{"formula": "Ti6Mn3TlIn2", "sg": "Cmmm, no. 65", "xc": "DFT (PBEsol)", "lowest optical phonon at the zone centre (negative if imaginary) [cm⁻¹]": 80.39}
{"formula": "dhcp Pd", "sg": "P63/mmc, no. 194", "case": "uniaxial strain ε = -1.6% along [11-20]", "xc": "r2SCAN meta-GGA", "lowest optical phonon at the zone centre (negative if imaginary) [cm⁻¹]": 43.91}
{"formula": "Ag2HgGeS4", "sg": "I-42m, no. 121", "xc": "DFT (PBEsol)", "lowest optical phonon at the zone centre (negative if imaginary) [cm⁻¹]": 25.26}
{"formula": "chalcopyrite CdSiP2", "case": "uniaxial strain ε = +3.6% along [110]", "xc": "DFT (PBEsol)", "lowest optical phonon at the zone centre (negative if imaginary) [cm⁻¹]": 63.74}